DFT results

According to DFT (PBEsol), a neutral Na vacancy in Na6MnCl8 (space group Fm-3m) (30-atom cell) has a total spin moment per cell of 9 μ_B and a maximum local spin moment of 3.861 μ_B.
According to DFT (PBEsol), neutral scandium on the indium site (Sc_In) in Sc2InAlN4 (space group P2/m) (32-atom cell, from the pure elements) has a formation enthalpy of -4.63 eV.
According to SevenNet-0 (machine-learned potential), a neutral scandium vacancy defect (Vac_Sc) (site 2 of 2) in ordered Sc0.75In0.25N (space group R-3m) (32-atom cell, from the pure elements) has a formation enthalpy of 7.10 eV.
At the mBJ level, phosphorus replacing oxygen (P_O) (site 1 of 2) in ordered Ge0.5Si0.5O2 (space group C2221) (1 in 16) shows a total spin moment per cell of 1 μ_B and a maximum local spin moment of 0.420 μ_B.
At the hybrid DFT (HSE06) level, Pb substituting for In in InGa3Se3S (space group P3m1) (1 in 4) (remark: doubtful: the step to a band edge, which was taken from another method's bands, may not hold here) shows a calculated HOMO-LUMO energy gap ΔE_HL of 0.000 eV.
According to DFT (PBEsol), face-centered cubic titanium has a lattice parameter a of 4.049 angstrom, a density of 4.790 g cm⁻³, an average nearest-neighbor distance of 2.863 angstrom and a minimum interatomic distance of 2.863 angstrom. Experimentally, Ti (P63/mmc) has a density of 4.5 g/cm³ (wire). Experimentally, Ti (fcc, Fm-3m) has a = 4.02 Å (film, nanostructure, nanocrystalline, initial growth stage, ion-beam sputtered).
According to DFT (PBE), TaNb2VC3 (space group R3m) has a density of electronic states g(E) within roughly 0.4 eV on either side of the Fermi level of 0.432 states/eV per atom.
At the DFT (PBEsol) level, the WMoGe2Si2(110) surface (space group P4mm) (4.6 Å film) shows a work function of 4.52 eV.
According to DFT (LDA), Ag5Pb2O6 (space group P-31m) has a density of electronic states g(E) within roughly 0.4 eV on either side of the Fermi level of 0.113 states/eV per atom.
According to rigid-ion Morse (force field), the Mg2ZnO3(11-20) surface (space group P-3m1) (7.5 Å film) has a surface formation energy of 1.99 J m⁻².
At the DFT (PBE) level, carbon replacing phosphorus (C_P) in GaAl3P2Sb2 (space group P-4m2) (1 in 8) shows a lattice parameter a of 4.076 angstrom, a cell length c of 11.66 angstrom, an average of the 4 shortest interatomic distances from the doping site of 2.040 angstrom and a change in cell volume per atom of -3.511 %.
According to DFT (PBE), neutral zinc on the indium site (Zn_In) in CdZnIn4O8 (space group F-43m) (28-atom cell) has a total spin moment per cell of 0.999 μ_B and a maximum local spin moment of 0.126 μ_B.
According to hybrid DFT (HSE06), neutral bromine on the chlorine site (Br_Cl) in a sheet of Ti2N2ClBr (24-atom cell) (remark: doubtful) has an ionisation energy of 6.89 eV.
According to DFT (PBEsol), the (11-20) surface of HgZnSeTe (space group R3m) (4.3 Å film) has a surface formation energy of 0.21 J m⁻².
According to rev-vdW-DF2, the (001) face of Na3AsS4 (sodium thioarsenate) (space group P-421c) (14.4 Å film) has an ionisation energy of 6.06 eV.
According to rev-vdW-DF2, Bi substituting for Se (site 3 of 3) in TiMo3Se3Te5 (space group P3m1) (1 in 9) has a substitutional energy of 1.71 eV.